Calculated properties

Q: What does PET-MAD-S 1.6 (machine-learned potential) give for the (110) surface of rock-salt BaS (space group Fm-3m) (6.8 Å film)?
A: The surface energy is 0.81 J/m².

Task: estimate the DFT-r2SCAN result for the (11-20) face of Li2FCl (space group No. 156) (7.1 Å film).
Answer: electron affinity 1.18 eV

Task: estimate the HSE06@PBE result for the (010) face of hafnium orthosilicate (space group No. 65) (16.3 Å film).
Answer: ionization potential 8.35 eV

Q: What does SevenNet-l3i5 (machine-learned potential) give for Ag3Al4 (space group No. 139)?
A: The energy of formation is -0.03 eV per atom.

Task: estimate the DFT-PBEsol result for the (010) surface of InGa3N4 (space group Cm) (8.2 Å film).
Answer: ionization potential 5.65 eV

Q: What does SevenNet-l3i5 (machine-learned potential) give for Bi8O8TeSe3 (space group No. 12)?
A: The transverse speed of sound in a polycrystal is 1.668 km/s and the elastic Debye temperature is 207.3 K.

Q: What does DFT-PBEsol give for the (111) face of tellurium (space group No. 221) (14.5 Å film)?
A: The surface energy is 0.42 J/m².

Q: What does BLYP give for Sb_Ge^0 in a sheet of GST124 (28-atom cell, from the pure elements) (remark: doubtful: it includes the strain energy of another functional's geometry)?
A: The defect formation energy is 0.57 eV.

Task: estimate the PET-OMAD-S (machine-learned potential) result for P_C (next to 4 Nb and 2 Ta) in Ta2NbC3 (space group No. 139) (1 in 15).
Answer: substitution energy 1.11 eV

Task: estimate the DFT-r2SCAN result for v_Si^0 (next to 3 Ge and 1 Si) in ordered Ge0.25Si0.75 (space group No. 160) (under +1% of biaxial strain in the (0001) plane ({111} on the underlying cubic axes), 52-atom cell, Si-rich) (remark: doubtful: it includes the strain energy of another functional's geometry).
Answer: defect formation energy 3.42 eV

Q: What does DFT (LDA) give for LaScAs2O8 (space group No. 119) (remark: doubtful)?
A: The hole mass (harmonic mean over directions) is 1.692 m_e.

Q: What does SevenNet-l3i5 (machine-learned potential) give for the (100) face of ordered Sn0.5Ge0.5O2 (space group No. 113) (6.9 Å film)?
A: The surface energy is 0.85 J/m².

Task: estimate the DFT-r2SCAN result for the (010) face of marcasite iron ditelluride (space group No. 58) (15.6 Å film) (remark: doubtful).
Answer: work function 4.89 eV

Q: What does DFT-PBE give for YSc4N5 (space group I4/m)?
A: The lattice constant a is 7.271 Å, the lattice constant c is 4.618 Å, the density is 4.609 g/cm³, the mean distance to the nearest neighbour is 2.234 Å and the shortest distance between two atoms is 2.216 Å.

Q: What does PW91 give for FeCoPtNi9 (space group No. 156)?
A: The net moment is 0.88 μB per atom.

Q: What does SevenNet-l3i5 (machine-learned potential) give for rock-salt TiN (space group Fm-3m)?
A: The shear modulus (Hill average) is 140.2 GPa, the Young's modulus (Hill average) is 362.3 GPa, the elastic constant C11 is 509.5 GPa, the elastic constant C12 is 180.5 GPa, the elastic constant C44 is 126.0 GPa and the Poisson's ratio (Hill average) is 0.292.
Experiment gives TiN (Fm-3m) a shear modulus of 192 GPa (cubic), a Young's modulus of 440 GPa, a C11 of 625 GPa (cubic), a C12 of 165 GPa (cubic), a C44 of 170 GPa (cubic) and a Poisson's ratio of 0.25.

Task: estimate the DFT-PBE result for N_O in osmium trioxide (space group No. 221) (1 in 24).
Answer: density of states within about 0.4 eV of the Fermi level 0.363 states/eV per atom

Task: estimate the PBEsol+U result for the (100) face of ordered Zr0.5Ti0.5O2 (space group No. 119) (5.8 Å film) (remark: doubtful: it includes the strain energy of another functional's geometry).
Answer: surface energy 0.86 J/m²

Task: estimate the vdW-DF-C09 result for the (010) surface of MgAgN (space group Pnma) (7.1 Å film) (remark: doubtful).
Answer: work function 4.10 eV

Task: estimate the DFT-HSE06 result for an ultrathin sheet of InSbTe3 (remark: doubtful).
Answer: electron affinity 4.84 eV

Task: estimate the MS2 result for the (100) surface of LaRhGe3 (space group I4mm) (6.6 Å film).
Answer: density of states within about 0.2 eV of the Fermi level 0.357 states/eV per atom

Task: estimate the DFT-r2SCAN result for the (100) face of Ag2NiSn (space group No. 129) (4.2 Å film).
Answer: surface energy 0.99 J/m²

Task: estimate the optB88-vdW result for the (11-20) face of In2AlNSb2 (space group No. 156) (8.3 Å film).
Answer: electron affinity 4.51 eV

Task: estimate the DFT-PBE result for the (11-20) surface of CdInAlO4 (space group R3m) (6.7 Å film).
Answer: surface energy 0.74 J/m²